DFT results

- Ga$_4$InZn$_3$Sr$_2$ (P$\bar{4}$m2): DFT-r2SCAN CIELAB lightness 79, CIE a* -2, b* 0.00, chroma in the CIE L*a*b* colour space 2
- ZnScY$_2$O (P4/mmm): DFT-r2SCAN CIELAB lightness 79, CIE a* -4, b* 3, chroma in the CIE L*a*b* colour space 6
- Al$_4$Au$_3$La$_2$Ge (P$\bar{4}$m2): DFT-r2SCAN CIELAB lightness 78, CIE a* -2, b* 0.00, chroma in the CIE L*a*b* colour space 2
- Nb3Ge (I-4): DFT-r2SCAN CIELAB lightness 79, CIE a* 1, b* 2, chroma in the CIE L*a*b* colour space 2
- Zn$_6$Sc$_2$Ca (P6/mmm): DFT-r2SCAN CIELAB lightness 79, CIE a* 1, b* 15, chroma in the CIE L*a*b* colour space 15
- ZnLa$_3$N (Pnma): r2SCAN+rVV10 CIELAB lightness 80, CIE a* -3, b* 4, chroma in the CIE L*a*b* colour space 5
- GaNi$_3$Nb$_2$ (P6$_3$/mmc): DFT-r2SCAN CIELAB lightness 82, CIE a* 0.00, b* 1, chroma in the CIE L*a*b* colour space 1
- Ag$_2$CuMg$_3$Y$_3$ (P$\bar{6}$2m): DFT-r2SCAN CIELAB lightness 85, CIE a* 0.00, b* 8, chroma in the CIE L*a*b* colour space 8
- InMg$_2$Ge (P2$_1$/m): DFT-r2SCAN CIELAB lightness 85, CIE a* -2, b* -3, chroma in the CIE L*a*b* colour space 3
- Ac (Fm$\bar{3}$m): DFT-r2SCAN CIELAB lightness 80, CIE a* 4, b* -4, chroma in the CIE L*a*b* colour space 6
- AlCoNb (P$\bar{6}$2m): DFT-r2SCAN CIELAB lightness 80, CIE a* 1, b* -1, chroma in the CIE L*a*b* colour space 1
- Bi$_2$Y$_3$Se (Immm): r2SCAN+rVV10 CIELAB lightness 67, CIE a* -3, b* 0.00, chroma in the CIE L*a*b* colour space 3
- Ti2FeNi (P4/mmm): DFT-r2SCAN CIELAB lightness 75, CIE a* 2, b* 0.00, chroma in the CIE L*a*b* colour space 2
- PtRh$_2$MgB (P4/mmm): DFT-r2SCAN CIELAB lightness 82, CIE a* -1, b* 0.00, chroma in the CIE L*a*b* colour space 1
- GaZn$_3$Ba$_2$Ge$_4$ (P$\bar{4}$m2): DFT-r2SCAN CIELAB lightness 78, CIE a* 0.00, b* -4, chroma in the CIE L*a*b* colour space 4
- In$_2$ZnTi$_3$ (P4/mmm): DFT-r2SCAN CIELAB lightness 76, CIE a* -1, b* 1, chroma in the CIE L*a*b* colour space 1